Simulation summary

Task: estimate the LDA result for Ti in dilute solid solution in Ir2B (P6_3/mmc).
Answer: ΔH_sol(Ti on Ir site) -2.27 eV, E_sol(Ti_Ir) at the solubility limit 0.85 eV and change in supercell volume on replacing one iridium atom with titanium 0.4 Å³